DFT results

At the r2SCAN meta-GGA level, Sc3TaCo4 [Pmmm] shows a D(EF) of 0.32 per eV per atom.
At the r2SCAN meta-GGA level, ZrCo4Ag [F-43m] shows a D(EF) of 1.01 per eV per atom.
At the r2SCAN meta-GGA level, Fe2RuPt9 [P4/mmm] shows a D(EF) of 0.78 per eV per atom.
At the r2SCAN meta-GGA level, Ca2PdPt3 [R-3m] shows a D(EF) of 0.65 per eV per atom.
At the r2SCAN meta-GGA level, HfNbMo [Amm2] shows a D(EF) of 0.90 per eV per atom.
At the r2SCAN meta-GGA level, MgPdPtAl [F-43m] shows a D(EF) of 0.35 per eV per atom.
According to r2SCAN meta-GGA, Ta2Pd5Pt5 [C2/m] has a D(EF) of 0.45 per eV per atom.
At the r²SCAN+rVV10 level, La6CP2S3 [C2/m] shows a D(EF) of 0.31 per eV per atom.
At the r2SCAN meta-GGA level, Ta5W4Au [P4/mmm] shows a D(EF) of 0.87 per eV per atom.
At the r²SCAN+rVV10 level, Ba2YPd3Sb4 [P-4m2] shows a D(EF) of 0.35 per eV per atom.
According to r²SCAN+rVV10, AgGe3Te4 [Pm] has a D(EF) of 0.34 per eV per atom.
At the r2SCAN meta-GGA level, ZrTa2Si [Cmcm] shows a D(EF) of 0.55 per eV per atom.
At the r2SCAN meta-GGA level, MgTi4InC2 [P-6m2] shows a D(EF) of 0.45 per eV per atom.
At the r2SCAN meta-GGA level, Rh2SnBi [Pmc2_1] shows a D(EF) of 0.21 per eV per atom.
At the r2SCAN meta-GGA level, EuCo2Ga8 [Pbam] shows a D(EF) of 0.21 per eV per atom.
At the r2SCAN meta-GGA level, Hf2MnNi3 [P63/mmc] shows a D(EF) of 0.74 per eV per atom.
At the r2SCAN meta-GGA level, MgRhAs [P4/nmm] shows a D(EF) of 0.49 per eV per atom.
According to r2SCAN meta-GGA, Zr2NiC [Cmcm] has a D(EF) of 0.44 per eV per atom.
According to r2SCAN meta-GGA, Mn2CoNi [P4/mmm] has a D(EF) of 0.48 per eV per atom.
At the r2SCAN meta-GGA level, ZrMn3 [R-3m] shows a D(EF) of 0.66 per eV per atom.
According to r2SCAN meta-GGA, MnAl4 [Cm] has a D(EF) of 0.25 per eV per atom.
According to r2SCAN meta-GGA, MnPt2Zn [I4/mmm] has a D(EF) of 0.20 per eV per atom.
According to r²SCAN+U, Li2PaPuCl8 [P-1] has a D(EF) of 0.26 per eV per atom.
At the r2SCAN meta-GGA level, TiVMo14 [Cmmm] shows a D(EF) of 0.51 per eV per atom.